When tetragonal PtCuAl4 (#97) is calculated with DFT-PBE, the formation enthalpy is -0.45 eV per atom.

We ran SCAN on BTaO4 (I41/amd) (remark: doubtful: it includes the strain energy of another functional's geometry) and found that its formation enthalpy is -2.96 eV per atom.